CdSn3Se4 (space group P4/mmm), (110) surface, 14.7 Å film / PET-MAD-S 1.6 (machine-learned potential) / E_surf 0.2 J/m^2
Mg2CdS2Se (space group Cmc21), (010) surface, 10.7 Å film / DFT-PBEsol / E_vac − E_CBM 3.9 eV
Cd2OSe (space group I-42d), (110) surface plane, 3.9 Å thick / hybrid DFT (HSE06) / E_vac − E_CBM 3.7 eV
BaSi (barium monosilicide) (space group Pnma), neutral vacant silicon site (Va_Si), 32-atom supercell / DFT (r2SCAN) / mean outward relaxation of the nearest neighbours around the defect 0.077 Å / largest displacement magnitude among host-lattice atoms 0.162 Å
La-Zn-Sn compound La3Zn2Sn2 (space group Immm), neutral vacant lanthanum site (Va_La) (7-fold site), 35-atom supercell / AM05 / near-Fermi-level density of states (DOS, window half-width ≈ 0.4 eV) 0.849 states/eV per atom
1T-HfTe2 (space group P-3m1), Ca substituting for Hf, 1 in 9 / vdW-DF-C09 (remark: doubtful: it includes the strain energy of another functional's geometry) / ΔE_sub -0.2 eV
calcium copper phosphide CaCu2P2 (space group P4/nmm), (100) surface plane, 7.9 Å thick / DFT (r2SCAN) / average nearest-neighbor distance ⟨dNN⟩ 2.451 Å / z_max − z_min of the slab's atomic positions 6.600 Å / shortest interatomic contact 2.286 Å
hafnium tin sulfide HfSnS4 (space group P2_1/m) / TASK / directional harmonic mean hole mass ⟨1/mh*⟩⁻¹ 1.101 m0
Zr-Co-Ni-Sn compound ZrCoNiSn (space group F-43m), iridium on the cobalt site (Ir_Co), 1 out of 8 / DFT (r2SCAN) / relative variation of the volume per atom 1.170 %
lutetium iron germanide LuFe4Ge2, (100) slab, ca. 10 Å thick, outermost germanium exchanged for tin / DFT-PBEsol / electron work function 4.4 eV
Sn3GeSi10 (space group R3m), neutral Si vacancy (site 4 of 10), 42-atom cell, from the pure elements / DFT (r2SCAN) (remark: doubtful: a label or description may not fit the structure that was computed) / ΔEf 3.5 eV
Sr-Mg-In compound Sr3MgIn2 (space group P4/mmm) / PET-OMat-S (machine-learned potential) (remark: doubtful: it relaxed to a cell whose proportions differ from the given one's by over 8%; without LO-TO splitting) / top zone-centre optical mode 156 cm^-1
indium tin telluride In4SnTe5 (space group I4/mmm), (001) surface plane, 15.5 Å thick / hybrid DFT (HSE06) (remark: doubtful: it includes the strain energy of another functional's geometry) / E_surf 0.2 J/m^2
Al3As5BGa (space group R3m), (11-20) surface plane, 3.9 Å thick / HSEsol / ionization potential (IP) 5.9 eV
Mn-Fe-Ni compound MnFe2Ni (space group P4mm) / PBEsol+SOC / calculated Eg 0.0 eV
1T-VS2 (space group P-3m1), Ta substituting for V, 1 in 9 / HISS / total spin magnetic moment of the cell 9.004 Bohr magnetons / largest on-site spin moment 1.380 Bohr magnetons
titanium platinum nickel silicide Ti2PtNiSi2 (space group R3m), tantalum on the titanium site (Ta_Ti) (10-fold site), 1 out of 8 / DFT (r2SCAN) / ΔE_sub 1.4 eV
Co-Pd compound Co4Pd (space group R-3m), (10-11) surface plane, 8.8 Å thick / optB88-vdW / electron work function 4.5 eV
Zr2MoCu (space group Fm-3m), neutral Zr vacancy, 32-atom cell, from the pure elements / DFT (r2SCAN) (remark: doubtful) / ΔEf 3.5 eV
CaY2In9 (space group P4/mmm), neutral O interstitial, 24-atom cell / DFT (r2SCAN) / near-Fermi-level density of states (DOS, window half-width ≈ 0.4 eV) 0.392 states/eV per atom
ScHfMn4 (space group F-43m), V substituting for Mn, 1 in 16 / DFT-PBEsol / ΔE_sub 0.0 eV
lanthanum molybdenum oxide La2Mo2O7 (space group I4_1/amd) / hybrid DFT (HSE06) (remark: doubtful: the run may have ended in a false, metastable or unconverged electronic or spin state) / near-Fermi-level density of states (DOS, window half-width ≈ 0.4 eV) 0.129 states/eV per atom
Co-Ni-Cu compound CoNi3Cu3 (space group Cm) / DFT-PBEsol / a-axis lattice constant 4.291 Å / b-axis length 2.476 Å / c-axis lattice parameter 14.33 Å / D_calc 9.331 g/cm^3 / average nearest-neighbor distance ⟨dNN⟩ 2.453 Å / Co–neighbour distance averaged over the 12 closest atoms 2.476 Å
Ti-Nb-Fe compound TiNbFe4 (space group P-3m1) / PBEsol+SOC (remark: doubtful) / magnetization M 0.2 Bohr magnetons per atom